First-principles data

Task: estimate the r2SCAN+rVV10 result for 2D TiOBr$_{2}$ (monolayer, NbOI$_{2}$ prototype) (relaxed from a polar start) (remark: this method missed its lab check).
Answer: polar displacement of the metal atoms along the metal–oxygen chains 0.184 angstrom